First-principles data

| compound | symmetry | case | theory | remark | result |
|---|---|---|---|---|---|
| InGaZnO<sub>4</sub> | P2/m | antisite gallium on the zinc sublattice complexed with a zinc vacancy, Ga and Zn ordered in rows, charge 0, spin 1/2, about Cs symmetry, nucleus: O with 3 In at 2.22 Å, with the most spin | r2SCAN on HSE06 geometries | this charge is never the stable one | ¹⁷O quadrupolar coupling constant C<sub>Q</sub> -10.6 MHz; ∫(ρ↑ − ρ↓) dV over the atom's Voronoi cell 0.696 electrons |
| ferroelectric orthorhombic HfO<sub>2</sub> | - | tantalum at an interstitial site | DD-RSH-CAM | a lower state may be missing; an unsure finite-size correction; this method missed its lab check on levels | spectral width of the emission at room temperature (e⁻ capture, initial q = +5) 0.77 eV |
| the gas-phase reaction Mg(OEt)2 + NH3 → Mg(NH2)(OEt) + EtOH | - | - | CCSD(T)//PBE0-D3(BJ) | not checked against measurements | ΔH(298 K) of reaction 61.3 kJ/mol |
| (2×1)-reconstructed Si(100) surface with each dimer atom capped by a single F | - | etch step (*Si)2(*SiF)SiF + MeOH(g) → (*Si)2(*SiF)Si(OCH3) + HF(g) (MeOH replacing F), computational cell spanning 1.18 nm² in the surface plane | HSE06-D3(BJ)//r2SCAN+rVV10 | not checked against measurements | E<sub>ads</sub> of the reactant (negative if bound) -0.47 eV; reaction energy from separated reactants to separated products 0.10 eV; ΔE (separated reactants → adsorbed products) -0.40 eV; desorption energy of the gas-phase product 0.50 eV |
| gas-phase dissociation SiMe3(dmp)⁺ (rearranged) → SiMe3⁺ + dmp | - | dmp: 3-dimethylaminopropyl | ωB97M-V//ωB97X-D3(BJ) | not checked against measurements | dissociation energy at 0 K 2.70 eV |
| cyclo[C(CH2CH3)(SiCl3)CHCHCHCH] adsorbed on Si-terminated NiSi2(111) | - | - | rev-vdW-DF2 | - | shortest interfacial C–Si bond, adsorbate C to surface Si 1.98 Å; longest C-C bond length in the adsorbate 1.58 Å; length of the C–Si bond in the adsorbed state 1.90 Å; length of the Si–Cl bond in the adsorbed state 2.06 Å |
| freestanding (210)-oriented brookite (Pbca) TiO<sub>2</sub> film 5 cation layers thick | - | hkl relative to a 9.2 Å × 5.4 Å × 5.1 Å cell, unpassivated | r2SCAN+rVV10 | not checked against measurements; these methods wrongly put other TiO2 phases below rutile | energy difference ΔE relative to the bulk tetragonal rutile (P42/mnm) phase 239.5 meV per cation; energy of the bulk counterpart above bulk rutile (P42/mnm) -15.8 meV per cation |
| an isolated pair of neutral Co and La atoms | - | lowest electronic state found, head-on collision, by centre-of-mass energy | scalar-relativistic r2SCAN | not checked against measurements; r2SCAN's free Co atom has a configuration that isn't the lowest in CCSD(T); r2SCAN's free La atom has a configuration that isn't the lowest in CCSD(T) | minimum approach distance at an energy of 1 eV 1.588 Å; minimum approach distance at an energy of 3 eV 1.539 Å; minimum approach distance at an energy of 10 eV 1.428 Å; minimum approach distance at an energy of 30 eV 1.267 Å; minimum approach distance at an energy of 100 eV 1.052 Å |
| short-circuited W(110)/Pca2_1-Hf<sub>0.5</sub>Zr<sub>0.5</sub>O<sub>2</sub>(001)/W(110) heterostructure | - | 8 cation planes thick, ordered alloy, bcc W strained to fit the film, abrupt single-domain model, polarization counted from cubic fluorite, with Al in place of all the outermost cations and 1/2 O removed for each outermost cation at its top interface | LDA on r2SCAN+rVV10 geometries | not checked against measurements | average electron barrier of the two contacts, poled up minus poled down -0.59 eV; E<sub>up</sub> − E<sub>down</sub> per unit area -0.44 J/m^2 |
| cleavage of chlorine from surface-bound AlBr<sub>2</sub>Cl, with AlBr<sub>2</sub> and Cl both staying adsorbed, on Al<sub>3</sub>Ti(110) terminated by aluminum | - | - | r2SCAN+rVV10//rev-vdW-DF2 | this method puts whole depositions too far uphill | reaction energy at infinite separation of the adsorbed species 0.16 eV |
| (NH<sub>2</sub> + H)/AlN(10-10) at full coverage (one NH<sub>2</sub> atop each surface Al, one H atop each surface N) | - | band of the symmetric N-H stretch of NH2 bonded to Al (one mode per cell) at the reacting site after the step N-H* + Hf(NEtMe)4 → N-Hf(NEtMe)3* + HNEtMe, cell covering 0.9 square nanometres | rev-vdW-DF2 | the product may have lower forms | harmonic vibrational frequency 3393 cm^-1 |
| amorphous Ga<sub>2</sub>O<sub>3</sub> (a-Ga<sub>2</sub>O<sub>3</sub>) | - | O atom (bonded to 3 Ga; 3.13 Å from the defect) at an O vacancy (charge 0; the missing O was bonded to 3 Ga; nearest metals Ga at 1.5 Å, Ga at 1.6 Å, Ga at 2.5 Å, Ga at 3.3 Å and Ga at 3.3 Å) | LAK on r2SCAN geometries | such values missed their lab check; a learned potential made the glass | ¹⁷O C_Q 4.61 MHz |
| reaction RuOF4(g) + 3 HCOOH(g) → Ru(s) + 3 CO2(g) + H2O(g) + 4 HF(g) | - | - | ωB97M-V with measured sublimation enthalpies | this method missed its lab check | Δ<sub>r</sub>H(298 K) -6.81 eV |
| H-transfer step from adsorbed CH<sub>2</sub>F<sub>2</sub> to the Rh(111) surface, CH<sub>2</sub>F<sub>2</sub>* → CHF<sub>2</sub>* + H* | - | - | harmonic transition-state theory on RPBE//rev-vdW-DF2 | - | log10 k<sub>b</sub> (s⁻¹ per site, unit coverages) at 300 °C 5.8; log10 of the reactive sticking coefficient at 300 °C -11.0 |
| cubic Y2O3 | Ia-3 | Li on Y's site, on the 8a site with 6 O neighbours at a mean 2.28 Å, in the growth that favours it most, with chemical potentials relative to the elements of -2.47 eV for Li and -8.04 eV for Y | r2SCAN with HSE06 band edges + a polaron self-interaction correction | not checked against measurements | defect formation energy of the -1 charge state for E<sub>F</sub> at the valence band edge 4.98 eV |
| gas-phase reaction WO2I2 → WOI2 + O | - | - | a collision-limit estimate on CCSD(T)//PBE0-D3(BJ) with Lindemann falloff | not checked against measurements | log10 of an upper bound on the rate constant in s⁻¹ at 300 °C, in 100 Pa of N<sub>2</sub> -43.6 |
| calcium and silicon co-doped GaN, hexagonal BN-like polymorph with planarity enforced, 16.7% and 16.7% of cation sites respectively | - | no applied stress, one SQS realization with cell contents Ga<sub>32</sub>Ca<sub>8</sub>Si<sub>8</sub>N<sub>48</sub> | r²SCAN | not checked against measurements | energy above the wurtzite phase 417.5 meV per formula unit |
| amorphous multicomponent oxide with In, Ga and Zn cations in a mole ratio of 2:2:1 | - | O atom (bonded to 2 In and 1 Ga; 3.93 Å from the defect) at interstitial H (charge -1; as a hydroxyl; nearest metals Ga at 2.3 Å, In at 2.5 Å, In at 2.7 Å, In at 2.9 Å and Zn at 3.2 Å) | HSE06 on r2SCAN geometries | such values missed their lab check; a learned potential made the glass; metals trap two of the electrons, and in HSE06 such forms are almost never as stable as charge +1 | ¹⁷O C_Q 4.77 MHz |
| the (33-61) twin boundary in WC-type MoP | - | - | PBEsol | not checked against measurements | specific grain boundary energy 1.997 J/m^2 |
| Sc-doped layered hexagonal AlN (25% of cation sites, layers held flat) | - | Al<sub>36</sub>Sc<sub>12</sub>N<sub>48</sub> SQS supercell, one configuration, coherent with wurtzite (0001) at -2% biaxial strain | r2SCAN+rVV10 | - | Al effective coordination number 3.2; mean bond length around Al 1.794 Å; Sc effective coordination number 4.1; mean bond length around Sc 2.000 Å; N effective coordination number 3.2; mean bond length around N 1.828 Å |
| the gas-phase dissociative ionization e⁻ + nPrCOOH → CH3CH2CH2CO⁺ + OH + 2 e⁻ | - | parent molecule: butyric acid | r2SCAN-D4//ωB97X-D3(BJ) | - | thermodynamic threshold energy at 0 K 11.24 eV |
| tetragonal (P42/nmc) HfO<sub>2</sub> doped with 25 at.% Ce (cation basis) | - | no applied stress, one SQS realization with cell contents Hf<sub>24</sub>Ce<sub>8</sub>O<sub>64</sub> | r2SCAN+rVV10 | not checked against measurements; the tetragonal cell is distorted, and is tetragonal only on average | computed band gap (counting any defect levels) 2.29 eV |
| dissociative electron attachment to gas-phase PBr<sub>2</sub> yielding Br⁻ and PBr | - | - | r2SCAN-D4//ωB97X-D3(BJ) | not checked against measurements | thermodynamic threshold energy at 0 K -0.55 eV |
| the gas-phase reaction Al(N(CH3)2)2(dmap) → AlH(N(CH3)2)(dmap) + CH3NCH2 | - | dmap: 1-dimethylamino-2-propoxide | PBE0-D3(BJ) | not checked against measurements | enthalpy change for the reaction at 298 K 170.4 kJ/mol; ΔrS at 298 K, 1 bar 179 J/(mol K) |